B19 TiPd (space group Pmma), (001) surface, ending in Pd over Ti by r²SCAN -> Ti magnetic moment (topmost sites, within atomic spheres) 1.15 Bohr magnetons
MgTi₂P₃O₁₂ (space group R3̄c) by r²SCAN -> cell volume per atom 12 Å³ per atom
carbon (C) (space group Fd3̄m), H-C pair (Hᵢ–Cᵢ) by HSE -> transition level ε(+/0) measured from the VBM 1.09 eV, donor ionization energy (+/0) 4.22 eV, acceptor ionization energy (0/-) 4.24 eV, transition level ε(0/-) measured down from the CBM 1.06 eV
Ti₃Ba₄O₁₀ (space group I4/mmm), (0 0 1) facet, top layer BaO, then TiO₂, from the bulk band edges by HSE -> VBM depth below vacuum 3.8 eV
CuScY (space group Pnma), (1 0 1) facet, top layer YCu, then Y by r²SCAN -> E_vac − EF 3.0 eV
OsNd₂NaO₆ (space group P2₁/c), (0 0 1) facet, top layer half a layer of Nd, then O, O, O, NaOs, O, O, O, 2 Nd and O by r²SCAN (remark: 4f levels left out) -> E − E_VBM of occupied surface states 0.19 eV, tensile surface stress τ averaged over in-plane directions 0.2 N/m
BaCu2GeSe4 (space group P3121), N on Se's site, site 6c at 0.11 0.77 0.5, in the growth that favours it most by r²SCAN+rVV10 with HSE06 band edges -> formation energy at the VBM for charge state 0 2.79 eV, formation energy at the VBM for charge state -1 3.31 eV
CdSn₀.₃₅Si₀.₆₅As₂ (space group I4̄2d), random substitutional alloy by r²SCAN+rVV10 -> heat of formation -0.2 eV per atom